Simulation summary

Compound & Space group & Case & Method & Remark & Result \\
\hline
the gas-phase protolysis Ir(acac)(CO)2 + HBr → IrBr(CO)2 + Hacac & - & Hacac: acetylacetone (enol), acac: acetylacetonate & ωB97X-D3(BJ) & - & activation entropy at 298 K and 1 bar (from separated reactants, singlet path) -146.3 J/(mol K); zero-point contribution to the activation enthalpy (from separated reactants, singlet path) 3.1 kJ/mol \\
C at the Σ11 (332) symmetric tilt grain boundary about [1$\bar{1}$0] in bcc W & - & lowest-energy site, one solute atom per 0.94 nm² & r2SCAN & - & shortest C-W distance from the solute 2.09 Å; Bader charge of the C solute -1.69 e; Voronoi volume of the C solute 10.1 Å³ \\
Si$_{0.5}$Ge$_{0.5}$(100)-2×1 with 1 ML of Cl (one on every dimer atom) & - & surface Ge atom (bonded to 2 Si and Ge, and to Si of the adsorbate; 1.9 Å below the adsorbate-free surface's top heavy atom) beside reacted Si2H6 (split into ClH3Si (with Cl from the slab, with no bond to the surface) and SiH3 (on Ge)), adsorbed at an areal density of 0.82/nm² & PBEsol ΔSCF on r²SCAN+rVV10 geometries & its lab check passed, but had no case like this; one random arrangement of the alloy; a 3p hole stands in for the 3d one; other products may be lower & core-level Ge 3d5/2 binding energy (from the vacuum level of the adsorbate-free surface, calibrated to one measured line) 34.86 eV; core-level Ge 3d5/2 binding-energy shift (relative to the substrate's own line) -0.10 eV \\
a Ga vacancy near the interface of pseudomorphic Al0.25Ga0.75N on GaN(0001) & - & 1.0 Å into the GaN from interface 1, the Ga face, (0001), of GaN against Al0.25Ga0.75N, at a site bonded to 4 N & r2SCAN & one site in one model; the same calculation in HSE06 missed its lab check & transition level above valence band of GaN (0/-1) 0.94 eV; transition level above valence band of GaN (-1/-2) 1.33 eV; transition level above valence band of GaN (-2/-3) 1.74 eV \\
adsorbate-free Mo (110) facet & - & Co atom (in C5H5Co; bonded to 5 C, and to 4 Mo of the surface) of the adsorbed product of the step CoCp2 → Co(C5H5)* + C5H5*, adsorbed at an areal density of 0.89/nm² & r²SCAN+rVV10 & the product may have lower forms & shortest bond length Co-C 2.09 Å; longest bond length Co-C 2.12 Å; shortest bond length Co-Mo (to the surface) 2.34 Å; longest bond length Co-Mo (to the surface) 2.82 Å; height above the adsorbate-free surface's top heavy atom 1.8 Å \\
interfacial diffusion of Ag at the Cu(111)/Ti(0001) coincidence interface & - & heterointerface cell of 4:3 surface cells at 30°, Ti lattice strained to fit by -0.6% and -0.6% & RPBE & the same calculation in r2SCAN missed its lab check; an idealized interface; may depend on the cell's width & energy of the Ag interstitial or interstitialcy above the most stable state of Ag there 1.47 eV \\
hydroxylated m-HfO$_{2}$($\bar{1}$11) (2.3 terminal OH and 2.3 μ-OH per nm²) & - & band of the Hf-O stretch of O bonded to two Hf and Ru (mixed with the skeletal bend at Hf bonded to six O; one mode per cell) at the reacting site after the step O-H* + Ru(EtCp)(dmpd) → O-Ru(EtCp)* + Hdmpd (dmpd = 2,4-dimethylpentadienyl), 1.3 nm² supercell & rev-vdW-DF2 & such values missed their lab check in r2SCAN+rVV10; the product may have lower forms; less sure, as it couples to atoms that were held & harmonic wavenumber 639 cm-1 \\
amorphous InZnO_x (In/Zn = 2/1) & - & In atom (bonded to 6 O at 2.13 to 2.37 Å), no defects, quench #8 & LAK on r²SCAN geometries & such values missed their lab check, which had only other elements; a learned potential made the glass & quadrupole coupling C_Q of ¹¹⁵In 154 MHz \\
non-crystalline In–Ga–Zn oxide with [In]:[Ga]:[Zn] = 5:1:3 & - & In atom (neighbours O at 2.18, 2.19, 2.19, 2.21 and 2.23 Å; H at 1.96 Å; nearest metal In at 3.05 Å; 1.96 Å from the defect) at interstitial H (charge -1; as H on metal; nearest metals In at 2.0 Å, In at 2.0 Å, Zn at 2.6 Å, Zn at 3.0 Å and Ga at 3.2 Å) & r2SCAN & not checked against measurements; a learned potential made the glass; usually not the lowest form at this charge; without the cell's charged background, about 0.2 eV higher per unit of positive charge; with the core hole its sign may differ & initial-state In 1s binding-energy shift (relative to its element's mean in the defect-free film) 0.20 eV; initial-state In 1s binding-energy shift (relative to the same atom without the defect) -0.12 eV \\
aqueous-phase rupture of the Si–O linkage in Si(OH)$_{3}$-OGe(OH)$_{3}$, a cluster mimicking the oxide on SiGe, by the H$_{2}$PO$_{4}$⁻ anion & - & extra explicit waters: 3, etchant: 1 M, mechanism: associative & PBE0-D3(BJ)/SMD//B3LYP-D4 & this method missed its lab check; the change with temperature is unreliable & log10 of the Eyring rate per bond in s⁻¹ (80 °C, 1 mol/L of etchant) 2.9; log10 of the Eyring rate per bond in s⁻¹ (160 °C, 1 mol/L of etchant) 3.1 \\
adsorption of Si$_{2}$Cl$_{6}$ on Ta-terminated θ-TaN(0001) (bare) & - & coverage 1.12 per nm², reacted: split into Si2 (on Ta) and 6 × Cl (on Ta), 6 Si-Cl bonds opened & vdW-DF2 & the same calculation in r2SCAN+rVV10 missed its lab check; the surface is metastable, as it has a lower form; other products may be lower & reactive adsorption energy from the gas (negative if exothermic) -7.90 eV \\
As vacancy with added H near the interface of Al$_{2}$O$_{3}$ on cation-terminated In$_{0.5}$Ga$_{0.5}$As(001) & - & 2.0 Å into the In$_{0.5}$Ga$_{0.5}$As from interface 1, its upper cation-terminated (001) face against Al$_{2}$O$_{3}$ & HSE06 & one site in one model; includes a wider rearrangement of the stack; the passivant doesn't stay bonded at the defect; its depth differs with its charge; not checked against measurements & binding energy (positive if bound) relative to interstitial H 7.3 Å into the In0.5Ga0.5As (Fermi level at the VBM of In0.5Ga0.5As) 0.66 eV \\
NbSi2 & P6222 & Os on Si's site & r2SCAN & not checked against measurements & solution energy (against bulk Os and bulk Si) 2.34 eV \\
Ga$_{2}$O$_{3}$ with an amorphous structure & - & Ga atom (bonded to 4 O; to 5 O without the defect; 3.67 Å from the defect) at an O vacancy (charge 0; the missing O was bonded to 4 Ga; nearest metals Ga at 2.0 Å, Ga at 2.1 Å, Ga at 2.3 Å, Ga at 2.3 Å and Ga at 3.1 Å) & LAK on r²SCAN geometries & such values missed their lab check; a learned potential made the glass & quadrupole coupling C_Q of ⁷¹Ga 16.6 MHz \\
near-interface N_O plus H in an a-HfO$_{2}$/a-InGaZn$_{4}$O$_{7}$ stack & - & 2.7 Å into the a-InGaZn$_{4}$O$_{7}$ from interface 1 & HSE06 & one site in one model; the passivant doesn't stay bonded at the defect; its depth differs with its charge & net spin moment (charge state +5) 1 μB; largest Hirshfeld spin of one atom, on N (charge state +5) 0.53 μB \\
reaction of Si(CH$_{3}$)(OH)$_{2}$–NHSiH$_{3}$ (model compound for SiCN) with H$_{3}$PO$_{4}$ and the H$_{3}$O⁺ ion that cleaves the Si–N linkage in water & - & 1 M pre-complexed etchant, +3 explicit H2O, associative route & PBE0-D3(BJ)/SMD//B3LYP-D4 & this method missed its lab check; the change with temperature is unreliable; ωB97M-V's Si-N barriers are far below those from measured etch rates & log10 of the Eyring rate per bond in s⁻¹ (80 °C, 1 mol/L of preassociated etchant) 5.3; log10 of the Eyring rate per bond in s⁻¹ (160 °C, 1 mol/L of preassociated etchant) 4.5 \\
non-crystalline In–Ga–Zn oxide with [In]:[Ga]:[Zn] = 3:1:1 & - & 14 Zn atoms, no defects, quench #6 & r2SCAN & not checked against measurements; a learned potential made the glass & standard deviation over atoms of the initial-state Zn 1s shift 0.32 eV; lowest initial-state Zn 1s binding-energy shift (relative to their mean) -0.50 eV; highest initial-state Zn 1s binding-energy shift (relative to their mean) 0.96 eV \\
bare bixbyite Y2O3(111) & - & reaction YCl3(CO)* + 3 H* (on O) → Y vacancy holding 3 H + YCl3(CO)(g) at a top Y atom (originally bonded to 5 O), 1.94 nm² cell & ωB97M-V//r²SCAN+rVV10 & not checked against measurements; a state may be metastable & desorption energy of the etch product 7.31 eV \\
interface-adjacent H interstitial in the HfO$_{2}$/GaAs(110) heterostructure & - & 1.7 Å into the amorphous HfO2 from interface 2, the lower (110) face of GaAs against HfO2, bonded to 1 O at charge +1, bonded to 1 Ga + 1 Hf at charge -1 & r2SCAN & one site in one model; the H stays a proton, with its electrons on the stack's own atoms; its depth differs with its charge; the same calculation in HSE06 missed its lab check & effective correlation energy U (charge 0) -1.37 eV \\
amorphous InGaO_x (In/Ga = 1/2) & - & O atom (bonded to 3 In; 3.11 Å from the defect) at an O vacancy holding one H (charge -1; as H on metal; the missing O was bonded to 1 In and 2 Ga; nearest metals Ga at 1.8 Å, In at 2.1 Å, Ga at 2.4 Å, In at 3.0 Å and Ga at 3.6 Å) & HSE06 on r²SCAN geometries & such values missed their lab check; a learned potential made the glass; it may ionize in a larger cell; metals trap two of the electrons, and in HSE06 such forms are almost never as stable as charge +1 & quadrupole coupling C_Q of ¹⁷O 3.79 MHz \\
Ni3Si & Pm-3m & I migration by the interstitial mechanism, at rest I takes a site of Si and pushes that atom out & RPBE + harmonic transition-state theory on rescaled r²SCAN geometries and vibrations & not checked against measurements; the lowest interstitial has a host atom off its site, which may take a high barrier to reach; the whole cell distorts with the interstitial, so it may depend much on the cell's size; the small cell strains the interstitial, raising its energy; the small cell strains the saddle, raising its energy; one saddle of the network is mostly a move of host atoms, with an assumed prefactor; a lower path may have been missed; most of the impurity would be trapped at vacancies, so a measured diffusivity would be lower; reaching this path from the most stable site may cost more & log10 of the diffusivity in m²/s (100 °C) -32.1; log10 of the diffusivity in m²/s (400 °C) -21.4; log10 of the diffusivity in m²/s (800 °C) -16.4; activation energy of diffusion (Arrhenius slope at 400 °C) 1.78 eV; log10 of the diffusion prefactor D0 in m²/s (400 °C) -8.1 \\
4H-carborundum & - & defect pair of vanadium incorporated on the Si sublattice and Cl incorporated on the C sublattice, 4H polytype, charge +3, spin 1/2, on the quasi-cubic site of C and the quasi-cubic site of Si, about Cs symmetry, nucleus: C with 4 Si at 1.85 to 1.89 Å, 3.96 Å from the atom with the most spin, mean of 2 alike & HSE06 & - & isotropic ¹³C hyperfine coupling a 7.13 MHz; axial ¹³C hyperfine coupling b (A∥ = a + 2b) 1.08 MHz; net spin on the atom (in its Voronoi cell) 0.009 electrons; net s spin on the atom (in its PAW sphere) 0.001 electrons; net p spin on the atom (in its PAW sphere) 0.004 electrons \\
near-interface N_O in an a-Al$_{2}$O$_{3}$/a-InGaZn$_{4}$O$_{7}$ stack & - & 1.0 Å into the amorphous InGaZn4O7 from interface 1, at a site bonded to 1 Al + 2 Ga + 1 Zn, Fermi level at the VBM of amorphous InGaZn4O7, against N2 molecules and O2 molecules & r2SCAN & one site in one model; a nearby site is lower; a lower state of another sort isn't counted; includes a wider rearrangement of the stack; not converged with the cell's size; an unsure charge correction; not checked against measurements & formation energy (charge +5) 3.36 eV \\
amorphous InGaO_x (In/Ga = 1/1) & - & In atom (bonded to 5 O at 2.07 to 2.32 Å), no defects, quench #6 & r²SCAN with semicore states & such values missed their lab check, which had only other elements; a learned potential made the glass & quadrupole coupling C_Q of ¹¹⁵In 296 MHz \\